bare α-Al2O3(0001), surface Al atom (bonded to 3 O and H; 0.4 Å above the adsorbate-free surface's top heavy atom) beside intact adsorbed SiH3Cl, coverage 0.73 per nm²
functional: r2SCAN on r2SCAN+rVV10 geometries
remark: partly dissociated, with a bond stretched by over 18%; at best metastable, as a reacted form is lower; a bond of the surface opens
Bader charge on Al in the ground state: 2.45 e
Bader atomic charge q(Al) in the core-hole final state, hole charge counted: 2.83 e

reconstructed C54 TiSi2(001) slab with 3.8 Br per nm² adsorbed, reaction Br(g) → Br(surface), 1.57 nm² surface cell
functional: r2SCAN+rVV10
remark: not checked against measurements; a rebuilt layer, which a real surface needn't reach
mean reaction energy between zero coverage and this coverage: -3.63 eV